Computed values

## MnGaGe (manganese gallium germanide) (P4/nmm, #129), biaxially strained by -3.6% in the (100) plane, cell otherwise fixed
DFT-r2SCAN results
remark: without LO-TO splitting
highest zone-center phonon frequency: 290 cm⁻¹